With r2SCAN, we obtain for Te-site O in zinc-blende ZnTe (neutral, O relaxed off-center) a distance from O to Zn (the 3 nearest Zn among the neighbors of O and of its starting site) of 1.95 Å, a stretching force constant between O and Zn (the 3 nearest Zn among the neighbors of O and of its starting site) of 6.4 eV/Å², a distance from O to Zn (the 4th nearest Zn among the neighbors of O and of its starting site) of 3.67 Å and a stretching force constant between O and Zn (the 4th nearest Zn among the neighbors of O and of its starting site) of -0.5 eV/Å².